DFT results

Within r2SCAN, a single manganese impurity atom in Ni2In-type Zr2Al (remark: it replaces Al; with a chemical potential of -1.16 eV for the replaced atom) is found to have a heat of solution from its element of 0.29 eV.

Within r²SCAN+rVV10, a dilute Mn solute in 1T-TiTe2 [P-3m1] (remark: it replaces Ti; with a chemical potential of -2.49 eV for the replaced atom) is found to have a heat of solution from its element of -0.98 eV.